Task: estimate the an optimally tuned hybrid (PBE-based, with a spin-orbit correction) result for NaCa3AlAs2Se2 in P2/m.
Answer: computed E_g^dir − E_g (optimally tuned hybrid) 0.00 eV

Q: What does r²SCAN+rVV10 give for AgCu₂S₄Sb in No. 121?
A: The shear modulus G is 20 GPa and the modulus of elasticity in tension is 56 GPa.

Q: What does GW (G0W0 from r²SCAN) give for AlCsLi₂O₃ in No. 40?
A: The computed bandgap energy is 6.75 eV.

Task: estimate the r²SCAN+rVV10 result for As₂CoLiMg₂ in No. 115.
Answer: E_f -0.46 eV/atom

Q: What does r2SCAN give for C₁₂Sn₉Ta₇Ti₁₁ in No. 8?
A: The E_f is -0.70 eV/atom.

Q: What does r2SCAN give for B₃CoW₃ in No. 63?
A: The computed bandgap energy is 0.00 eV.

Task: estimate the r²SCAN+rVV10 result for the (110) La₄Te₃ surface in No. 220.
Answer: surface formation energy 0.94 J/m^2

Q: What does HSE06 give for okayamalite (B₂Ca₂O₇Si)?
A: The computed min. direct gap is 7.86 eV.

Q: What does r2SCAN give for the (201) monoclinic digallium trisulfide surface in No. 9?
A: The surface formation energy is 0.43 J/m^2.

Q: What does r2SCAN give for a neutral O vacancy in thortveitite-type Mg2As2O7 in C2/m (O-rich)?
A: The formation energy is 2.25 eV.

Task: estimate the r²SCAN+rVV10 result for Mg2CdTe3 in Pnnm.
Answer: crystallographic density D_x 4.41 g/cm³, decomposition energy ΔE_d (compound minus competing phases) 19 meV/atom and cohesive energy per atom 2.92 eV/atom

Task: estimate the r2SCAN result for the (011̄1) CrIn₂₈Mg₃N₃₂ surface in No. 156 (nonmagnetic calculation).
Answer: surface formation energy 1.65 J/m^2

Task: estimate the r2SCAN result for RePt6Ge in Fm-3m.
Answer: maximum atomic magnetic moment μ_max 1.23 μB, saturation magnetization 0.00 T, magnitude of the spin polarisation of the Fermi-level density of states 0.00 % and FM stabilisation energy against the most favourable competing order -5.6 meV per magnetic atom

Task: estimate the r²SCAN+rVV10 result for BaNd2PdO5 in P4/mbm.
Answer: shear modulus G 63 GPa and modulus of elasticity in tension 164 GPa

Q: What does r2SCAN give for Ag₄O₅Te in No. 15?
A: The computed bandgap energy is 0.24 eV.

Task: estimate the r2SCAN result for Ca₅N₆Si₂ in No. 12.
Answer: volume per atom 14.2 Å³/atom